Calculated properties

| compound | symmetry | case | functional | remark | ΔE_sub [eV] |
|---|---|---|---|---|---|
| BaIr₈P₄ | P-1, no. 2 | point defect As(P), 1-in-8 replacement | LDA | doubtful: it includes the strain energy of another functional's geometry | 1.34 |
| famatinite Cu3SbS4 | I-42m | Al substituting for Sb, 1 in 4 | r²SCAN | - | -2.70 |
| Co₇Ge₆Zr₄ | Im-3m, no. 229 | point defect Cd(Zr), 1-in-8 replacement | GGA-PBEsol | - | 2.81 |
| Cu₂Se₃Si | Cmc2₁, no. 36 | point defect Bi(Si), 1-in-6 replacement | HSE | doubtful: it includes the strain energy of another functional's geometry | 1.78 |
| BPd₂Pt₆ | Fm-3m, no. 225 | point defect Zn(Pt), 1-in-24 replacement | vdW-DF2 | doubtful: it includes the strain energy of another functional's geometry | -1.02 |
| B8 AlAs | - | point defect Cr(Al), 1-in-18 replacement | revTPSS | doubtful: it includes the strain energy of another functional's geometry | 0.32 |
| TiCo4Au | F-43m | Cu substituting for Au, 1 in 4 | GGA-PBEsol | - | 0.40 |
| CaY2Cu | P4/mmm | Li substituting for Cu, 1 in 8 | LDA | doubtful: it includes the strain energy of another functional's geometry | 0.63 |
| AsNbSc | P4/nmm, no. 129 | point defect Ti(Sc), 1-in-8 replacement | r²SCAN | - | 0.74 |
| 1T-Se₂V | - | point defect La(V), 1-in-9 replacement | r²SCAN | doubtful: it includes the strain energy of another functional's geometry | -0.89 |
| kesterite Cu₂GeTe₄Zn | - | point defect Zr(Cu) (site 2 of 2), 1-in-8 replacement | SCAN+rVV10 | doubtful: it includes the strain energy of another functional's geometry | 0.10 |
| At₄Hf | P-1, no. 2 | vanadium-on-hafnium substitution, 1-in-6 replacement | HSE06+D3(BJ) | doubtful: it includes the strain energy of another functional's geometry | 2.37 |